First-principles data

Si–O bond cleavage in the silicon oxynitride cluster model Si(OSiH$_{3}$)$_{2}$(NH$_{2}$)-OSiH$_{3}$ by OH⁻ in aqueous solution, 3 additional explicit water molecules, 1 M etchant, associative mechanism / r²SCAN-D4/SMD//B3LYP-D4 (remark: this method missed its lab check; the change with temperature is unreliable) / log10 of the reaction rate per bond in 1/s from the Eyring equation at 80 °C with 1 M etchant: 4.8
aqueous cleavage of the Si-O bond of Si(OSiH3)2(CH3)-OSiH3 (a cluster model of a low-k organosilicate) by water (helped by NH4⁺), 3 additional explicit water molecules, 1 M etchant, associative mechanism / r²SCAN-D4/SMD//B3LYP-D4 (remark: this method missed its lab check; the change with temperature is unreliable) / log10 of the reaction rate per bond in 1/s from the Eyring equation at 80 °C with 1 M etchant: -4.6
aqueous oxidation of the Si-Si bond of Si(OSiH3)2(SiH3)-SiH3 (a cluster model of silicon under its native oxide) by peracetic acid, 3 additional explicit water molecules, 1 M etchant, stepwise oxidation / ωB97M-V/C-PCM//B3LYP-D4 (remark: this method missed its lab check; the change with temperature is unreliable) / log10 of the reaction rate per bond in 1/s from the Eyring equation at 80 °C with 1 M etchant: -3.6
H$_{3}$PO$_{4}$-assisted hydrolysis of the Si–N bond in the SiCN cluster model Si(CH$_{3}$)(NH$_{2}$)$_{2}$-NHSiH$_{3}$ in aqueous solution, 3 additional explicit water molecules, 1 M etchant, associative mechanism / ωB97M-V/C-PCM//B3LYP-D4 (remark: this method missed its lab check; the change with temperature is unreliable; probably overstates the barrier, as another protonated group would leave first; ωB97M-V's Si-N barriers are far below those from measured etch rates) / log10 of the reaction rate per bond in 1/s from the Eyring equation at 80 °C with 1 M etchant: 5.6 / log10 of the reaction rate per bond in 1/s from the Eyring equation at 160 °C with 1 M etchant: 5.0